AgScSnSeS<sub>2</sub> [Cmcm] was studied in DFT-r2SCAN, where its mean Bader basin volume (Ag) equals 21.5 Å³, its mean Bader basin volume (Sc) equals 10.3 Å³, its mean Bader basin volume (Sn) equals 23.0 Å³, its mean Bader basin volume (Se) equals 27.8 Å³ and its mean Bader basin volume (S) equals 28.5 Å³.
NdMgSn [I4/mmm] was studied in DFT-r2SCAN, where its mean Bader basin volume (Nd) equals 24.1 Å³, its mean Bader basin volume (Mg) equals 11.9 Å³ and its mean Bader basin volume (Sn) equals 46.2 Å³.
SrSn<sub>2</sub>Te<sub>3</sub> [P-3m1] was studied in r²SCAN+rVV10, where its mean electron mass equals 0.26 electron masses.
ZrPd<sub>6</sub>Te [P4/mmm] was studied in DFT-r2SCAN, where its states at Fermi level with spin-orbit coupling equals 0.53 per eV per atom.
Cu<sub>7</sub>P<sub>12</sub>S<sub>9</sub>Br<sub>7</sub> [P6<sub>3</sub>mc] was studied in r²SCAN shifted to the HSE06 gap, where its refractive index at 589 nm (across c) equals 2.72 and its refractive index at 589 nm (along c) equals 2.47.
Rb3La2PuO6 [C2/m] was studied in r²SCAN+U, where its electrons per atom (filled shells, Rb 4p) equals 5.9, its band centre from the valence band top (filled shells, Rb 4p) equals -12.44 eV, its electrons per atom (filled shells, La 5d) equals 1.2, its band centre from the valence band top (filled shells, La 5d) equals -3.79 eV, its electrons per atom (filled shells, La 4f) equals 0.2 and its band centre from the valence band top (filled shells, La 4f) equals -2.99 eV.
DyAuGe [P6<sub>3</sub>mc] was studied in DFT-r2SCAN, where its sunlight absorbed by an opaque piece equals 47 %, its daylight through a 10 nm film equals 11 %, its width of hyperbolic range equals 0.00 eV and its mean interband ε2 from 800 to 2500 nm equals 13.
Within r²SCAN+rVV10, Au<sub>4</sub>AtCl<sub>3</sub> [Cmm2] is found to have an electrons per atom (filled shells, Au 5d) of 9.7, a band centre from the valence band top (filled shells, Au 5d) of -3.63 eV, an electrons per atom (filled shells, At 6p) of 5.1, a band centre from the valence band top (filled shells, At 6p) of -2.74 eV, an electrons per atom (filled shells, Cl 3p) of 5.4 and a band centre from the valence band top (filled shells, Cl 3p) of -4.57 eV.